Calculated properties

PbZnSeTe (P3m1) | rVV10 | volume 32.6 Å³ per atom
Ta4Cr3C7 (R3), Ti_Ta center (site 1 of 2), 1 in 8 | DFT (PBEsol) (remark: doubtful: two programs disagree under PBEsol) | density of states within about 0.4 eV of the Fermi level 0.464 states/eV per atom | net spin moment of the cell 3.454 μB
Sc3Ru2IrAl3 (P-62m), (10-10) surface, 5.9 Å film | hybrid DFT (HSE06) | calculated band gap 0.00 eV
LiMgCl2Br (P21/m), (001) surface, 9.0 Å film | hybrid DFT (HSE06) | electron affinity 2.69 eV